DFT results

## Sc2MnSi2 (P4/mbm)
r2SCAN meta-GGA results
abs. cross section per particle volume (small sphere in water, 400–700 nm): 16 μm²/μm³
abs. cross section per particle volume (small sphere in water, 700–1350 nm): 7.4 μm²/μm³